Crystal  Symmetry  System  Method  Remark  Result
Mg2ZrTiN4  P2/m  -  HSE06  -  theoretical widest gap near the Fermi level 1.560 eV; theoretical gap between filled and empty levels 1.560 eV
Sn3Ge5SeTe7  P1  S substituting for Te (site 2 of 7), 1 in 14  r2SCAN  doubtful: it includes the strain energy of another functional's geometry  substitution energy -0.2 eV
NbTaO5  P2_1/m, monoclinic  -  HSE06@PBE  -  theoretical smallest direct gap 4.769 eV
Al7Mg2Ba3  C2/m, monoclinic  neutral hydrogen at an interstitial site, 36 atoms/cell  SG4  -  density of states within about 0.4 eV of the Fermi level 0.445 states/eV per atom
La8Rh5Co  I-4  Ru substituting for Rh (site 1 of 2), 1 in 10  r2SCAN  -  density of states within about 0.4 eV of the Fermi level 0.581 states/eV per atom
RaHN  I4mm, tetragonal  carbon-for-nitrogen substitution, 1/8 substitution  rSCAN  doubtful: it includes the strain energy of another functional's geometry  substitution energy 3.4 eV
InPd3  Pm-3m, cubic  bismuth-for-indium substitution, 1/8 substitution  HSE06  doubtful: it includes the strain energy of another functional's geometry  substitution energy 0.4 eV
ordered InP0.75Sb0.25  R3m, rhombohedral  neutral phosphorus-on-antimony antisite defect, 32-atom host supercell, chemical potentials taken from the elemental phases  r2SCAN  -  defect formation energy -0.5 eV
Al2In2NAs3  Amm2, orthorhombic  neutral arsenic-on-nitrogen antisite defect, 32 atoms/cell  r2SCAN+SOC  -  density of states within about 0.4 eV of the Fermi level 0.089 states/eV per atom
Ru2CoNi2Al3  R3m  neutral Co-on-Ru antisite (8-fold site), 32-atom cell, from the pure elements  r2SCAN+rVV10  doubtful: it includes the strain energy of another functional's geometry  defect formation energy 0.3 eV
SnPb4Se4Te (010) surface  Cm, monoclinic  thickness t = 8.7 Å  BEEF-vdW  doubtful: it includes the strain energy of another functional's geometry  surface energy 0.3 J/m2
MgY2Ni9  C2/m  La substituting for Y, 1 in 6  AM05  doubtful: the run may have ended in a false, metastable or unconverged electronic or spin state  spin polarisation near the Fermi level -10.11 %; net spin moment of the cell 2.852 μB; largest spin moment on one atom 0.175 μB